low-density non-crystalline SiO$_{2}$, one N2 molecule, at one cell's bottleneck, in a ring of 8 Si and 8 O atoms, centred 2.37 Å from the nearest atom of the undisturbed glass, closest contact N to O 2.64 Å, at the transition state / r2SCAN+rVV10 (remark: the glass is a bond-switching model) / net charge of the molecule from Bader analysis: -0.02 e / internuclear distance of the molecule's bond: 1.112 Å / maximum atomic displacement of the glass: 0.40 Å / glass deformation energy E$_{def}$: 0.25 eV
a-SiN:H with 20 at.% H (Si$_{44}$N$_{62}$H$_{26}$ model), one H2O molecule, at one cell's bottleneck, centred 0.62 Å from the nearest atom of the undisturbed glass, closest contact H to H 1.40 Å, at the transition state / r2SCAN+rVV10 (remark: the glass is a bond-switching model; for the intact gas, which may also react with the glass) / net charge of the molecule from Bader analysis: -0.04 e / longest intramolecular bond length: 0.986 Å / maximum atomic displacement of the glass: 1.75 Å / glass deformation energy E$_{def}$: 2.06 eV
phosphosilicate glass with one P to eight Si (modelled as Si32P4O74), one NO molecule, at one cell's bottleneck, in a ring of 9 Si, 1 P and 10 O atoms, centred 2.04 Å from the nearest atom of the undisturbed glass, closest contact N to O 2.55 Å, at the transition state / r2SCAN+rVV10 (remark: the glass is a bond-switching model; the search can miss sites where the gas takes an electron or reacts) / net charge of the molecule from Bader analysis: -0.05 e / ratio of the molecule's spin magnetic moment to its gas-phase value: 0.97 / internuclear distance of the molecule's bond: 1.169 Å / maximum atomic displacement of the glass: 0.57 Å / glass deformation energy E$_{def}$: 0.35 eV
amorphous SiC:H dielectric whose H atomic fraction is 42% (represented by Si$_{40}$C$_{44}$H$_{60}$), one HCl molecule, at one cell's bottleneck, in a ring of 10 Si and 10 C atoms, centred 1.63 Å from the nearest atom of the undisturbed glass, closest contact H to H 1.46 Å, at the transition state / r2SCAN+rVV10 (remark: the glass is a bond-switching model; for the intact gas, which may also react with the glass) / net charge of the molecule from Bader analysis: -0.07 e / internuclear distance of the molecule's bond: 1.317 Å / maximum atomic displacement of the glass: 1.24 Å / glass deformation energy E$_{def}$: 1.42 eV
a-TiO$_{2}$, one H2 molecule, at one cell's lowest site, centred 2.45 Å from the nearest atom of the undisturbed glass, closest contact H to O 2.14 Å, at rest / r2SCAN+rVV10 (remark: a learned potential made the glass) / net charge of the molecule from Bader analysis: 0.00 e / internuclear distance of the molecule's bond: 0.746 Å / maximum atomic displacement of the glass: 0.08 Å / glass deformation energy E$_{def}$: 0.05 eV
Si$_{42}$C$_{10}$O$_{64}$ model of amorphous silicon oxycarbide containing 9 at.% carbon and no hydrogen, one HF molecule, at one cell's bottleneck, in a ring of 13 Si, 1 C and 12 O atoms, centred 2.87 Å from the nearest atom of the undisturbed glass, closest contact H to O 2.29 Å, at the transition state / r2SCAN+rVV10 (remark: the glass is a bond-switching model; for the intact gas, which may also react with the glass; a lower path may be missing) / net charge of the molecule from Bader analysis: -0.01 e / internuclear distance of the molecule's bond: 0.935 Å / maximum atomic displacement of the glass: 0.03 Å / glass deformation energy E$_{def}$: 0.03 eV
organosilicate glass (SiCOH) with one methyl group to each Si (modelled as Si22C22O33H66), one CO molecule, at one cell's lowest site, centred 2.7 Å from the nearest atom of the undisturbed glass, closest contact O to H 2.52 Å, at rest / r2SCAN+rVV10 (remark: the glass is a bond-switching model) / net charge of the molecule from Bader analysis: -0.01 e / internuclear distance of the molecule's bond: 1.137 Å / maximum atomic displacement of the glass: 0.31 Å / glass deformation energy E$_{def}$: 0.02 eV
organosilicate glass (SiCOH) with CH3/Si = 1/3 (Si$_{30}$C$_{10}$O$_{55}$H$_{30}$ model), one N2 molecule, at one cell's lowest site, centred 2.51 Å from the nearest atom of the undisturbed glass, closest contact N to H 2.62 Å, at rest / r2SCAN+rVV10 (remark: the glass is a bond-switching model; a structure isn't fully relaxed) / net charge of the molecule from Bader analysis: -0.01 e / internuclear distance of the molecule's bond: 1.112 Å / maximum atomic displacement of the glass: 1.89 Å / glass deformation energy E$_{def}$: 0.01 eV
a-SiCN:H (21 at.% H, Si$_{46}$N$_{32}$C$_{26}$H$_{28}$), one CH4 molecule, at one cell's lowest site, centred 2.3 Å from the nearest atom of the undisturbed glass, closest contact H to H 1.98 Å, at rest / r2SCAN+rVV10 (remark: the glass is a bond-switching model; for the intact gas, which may also react with the glass) / net charge of the molecule from Bader analysis: -0.01 e / longest intramolecular bond length: 1.093 Å / maximum atomic displacement of the glass: 0.16 Å / glass deformation energy E$_{def}$: 0.04 eV
amorphous Ta2O5, one H2 molecule, at one cell's bottleneck, in a ring of 5 Ta and 5 O atoms, centred 1.83 Å from the nearest atom of the undisturbed glass, closest contact H to O 2.14 Å, at the transition state / r2SCAN+rVV10 (remark: a learned potential made the glass) / net charge of the molecule from Bader analysis: -0.01 e / internuclear distance of the molecule's bond: 0.748 Å / maximum atomic displacement of the glass: 0.59 Å / glass deformation energy E$_{def}$: 0.17 eV
hydrogenated amorphous carbon (a-C:H) with 36% H (modelled as C96H54), one triplet O2 molecule, at one cell's lowest site, centred 2.88 Å from the nearest atom of the undisturbed glass, closest contact O to H 2.67 Å, at rest / r2SCAN+rVV10 (remark: the glass is a bond-switching model; the search can miss sites where the gas takes an electron or reacts; another electronic state may be lower) / net charge of the molecule from Bader analysis: -0.06 e / ratio of the molecule's spin magnetic moment to its gas-phase value: 0.97 / internuclear distance of the molecule's bond: 1.232 Å / maximum atomic displacement of the glass: 0.01 Å / glass deformation energy E$_{def}$: 0.00 eV
amorphous SiBCN with 8% H (modelled as Si28B24N54C8H10), one H2O molecule, at one cell's bottleneck, in a ring of 3 Si, 4 B, 1 C and 6 N atoms, centred 1.63 Å from the nearest atom of the undisturbed glass, closest contact H to N 1.64 Å, at the transition state / r2SCAN+rVV10 (remark: the glass is a bond-switching model; for the intact gas, which may also react with the glass) / net charge of the molecule from Bader analysis: -0.07 e / longest intramolecular bond length: 0.982 Å / maximum atomic displacement of the glass: 0.64 Å / glass deformation energy E$_{def}$: 0.51 eV
7 at.% F-doped silica glass (SiOF) modeled as Si$_{36}$F$_{8}$O$_{68}$, one H2O molecule, at one cell's bottleneck, in a ring of 8 Si and 8 O atoms, centred 2.32 Å from the nearest atom of the undisturbed glass, closest contact H to O 1.85 Å, at the transition state / r2SCAN+rVV10 (remark: the glass is a bond-switching model) / net charge of the molecule from Bader analysis: 0.00 e / longest intramolecular bond length: 0.967 Å / maximum atomic displacement of the glass: 0.33 Å / glass deformation energy E$_{def}$: 0.22 eV
amorphous Si$_{40}$O$_{40}$N$_{18}$C$_{10}$H$_{14}$ cell representing SiOCN with 11 at.% H, one HF molecule, at one cell's bottleneck, in a ring of 7 Si, 2 N and 5 O atoms, centred 1.57 Å from the nearest atom of the undisturbed glass, closest contact H to O 1.43 Å, at the transition state / r2SCAN+rVV10 (remark: the glass is a bond-switching model; for the intact gas, which may also react with the glass) / net charge of the molecule from Bader analysis: -0.06 e / internuclear distance of the molecule's bond: 0.967 Å / maximum atomic displacement of the glass: 1.47 Å / glass deformation energy E$_{def}$: 0.79 eV
porous OSG low-k dielectric (SiCOH) with Si:CH3 = 3:2 (represented by Si$_{27}$C$_{18}$O$_{45}$H$_{54}$), one HF molecule, at one cell's bottleneck, centred 2.56 Å from the nearest atom of the undisturbed glass, closest contact H to H 1.92 Å, at the transition state / r2SCAN+rVV10 (remark: the glass is a bond-switching model; a lower path may be missing) / net charge of the molecule from Bader analysis: -0.02 e / internuclear distance of the molecule's bond: 0.935 Å / maximum atomic displacement of the glass: 0.22 Å / glass deformation energy E$_{def}$: 0.03 eV
organosilicate glass (SiCOH) with CH2 as a quarter of its bridges (modelled as Si32C16O48H32), one CH4 molecule, at one cell's bottleneck, in a ring of 8 Si, 2 C and 6 O atoms, centred 1.49 Å from the nearest atom of the undisturbed glass, closest contact H to H 2.07 Å, at the transition state / r2SCAN+rVV10 (remark: the glass is a bond-switching model) / net charge of the molecule from Bader analysis: 0.00 e / longest intramolecular bond length: 1.089 Å / maximum atomic displacement of the glass: 1.38 Å / glass deformation energy E$_{def}$: 0.56 eV
a-Si:H with 10 at.% H (H$_{12}$Si$_{108}$ model), one NH3 molecule, at one cell's bottleneck, in a ring of 17 Si atoms, centred 0.81 Å from the nearest atom of the undisturbed glass, closest contact H to H 1.64 Å, at the transition state / r2SCAN+rVV10 (remark: a learned potential made the glass; for the intact gas, which may also react with the glass) / net charge of the molecule from Bader analysis: -0.04 e / longest intramolecular bond length: 1.030 Å / maximum atomic displacement of the glass: 1.62 Å / glass deformation energy E$_{def}$: 1.63 eV
borophosphosilicate glass with three B and two P to 14 Si (modelled as Si28B6P4O75), one CO molecule, at one cell's lowest site, centred 3.03 Å from the nearest atom of the undisturbed glass, closest contact O to O 2.83 Å, at rest / r2SCAN+rVV10 (remark: the glass is a bond-switching model) / net charge of the molecule from Bader analysis: -0.01 e / internuclear distance of the molecule's bond: 1.135 Å / maximum atomic displacement of the glass: 0.08 Å / glass deformation energy E$_{def}$: 0.01 eV
a-SiCN:H (39 at.% H, Si$_{36}$N$_{22}$C$_{28}$H$_{54}$), one CO molecule, at one cell's lowest site, centred 2.22 Å from the nearest atom of the undisturbed glass, closest contact O to H 2.52 Å, at rest / r2SCAN+rVV10 (remark: the glass is a bond-switching model; for the intact gas, which may also react with the glass) / net charge of the molecule from Bader analysis: -0.04 e / internuclear distance of the molecule's bond: 1.139 Å / maximum atomic displacement of the glass: 0.52 Å / glass deformation energy E$_{def}$: 0.05 eV
a-AlN, one H2O molecule, at one cell's lowest site, centred 2.11 Å from the nearest atom of the undisturbed glass, closest contact H to N 1.39 Å, at rest / r2SCAN+rVV10 (remark: a learned potential made the glass; for the intact gas, which may also react with the glass) / net charge of the molecule from Bader analysis: -0.29 e / longest intramolecular bond length: 1.070 Å / maximum atomic displacement of the glass: 0.18 Å / glass deformation energy E$_{def}$: 0.91 eV
amorphous SiOₓ with x = 1.5 (modelled as Si44O66), one H2O molecule, at one cell's lowest site, centred 2.78 Å from the nearest atom of the undisturbed glass, closest contact H to O 2.02 Å, at rest / r2SCAN+rVV10 (remark: the glass is a bond-switching model) / net charge of the molecule from Bader analysis: 0.00 e / longest intramolecular bond length: 0.970 Å / maximum atomic displacement of the glass: 0.11 Å / glass deformation energy E$_{def}$: 0.06 eV
a-InGaZnO$_{4}$, one H2O molecule, at one cell's bottleneck, centred 1.65 Å from the nearest atom of the undisturbed glass, closest contact H to O 1.35 Å, at the transition state / r2SCAN+rVV10 (remark: a learned potential made the glass; bonds of the glass change; for the intact gas, which may also react with the glass; the gas reacts beyond the saddle) / net charge of the molecule from Bader analysis: -0.05 e / longest intramolecular bond length: 1.064 Å / maximum atomic displacement of the glass: 0.94 Å / glass deformation energy E$_{def}$: 2.07 eV